Formula	System	Functional	Remark	Result
clean Ru(0001) surface	reaction RuO4 → RuO3* + O* at a full inhibitor layer of butanal (bound by butanal → C4H7O* + ½ H2; 3.8 per nm²), less one molecule per cell,, lateral cell area: 1.57 nm²	r2SCAN+rVV10	not checked against measurements; from a constrained structure, not a true saddle; the inhibitors move aside, over an unknown barrier	transition-state energy (relative to the separated reactants) -4.37 eV; shift of the transition-state energy by the inhibitor (inhibited less uninhibited surface, each at its best site) 0.89 eV
bare Mo(110)	reaction RuCp2 → Ru(C5H5)* + C5H5* (RuCp2 = bis(cyclopentadienyl)ruthenium), 1.12 nm² cell	r2SCAN+rVV10	this method missed its lab check on barriers; a higher saddle may lie on the way; crowded by its periodic images	transition-state energy (relative to the separated reactants) -2.87 eV